Calculated properties

Sc(acac)3 adsorbed on Al/Sc-terminated Al3Sc(111), acac: acetylacetonate by rev-vdW-DF2 -> d_min(Sc–Al), adsorbate Sc to surface Al 3.10 Å, d_min(C–Sc), adsorbate C to surface Sc 2.43 Å, d_min(O–Al), adsorbate O to surface Al 1.87 Å, d_min(C–Al), adsorbate C to surface Al 2.18 Å, d_min(O–Sc), adsorbate O to surface Sc 2.17 Å, longest C-C bond length in the adsorbate 1.53 Å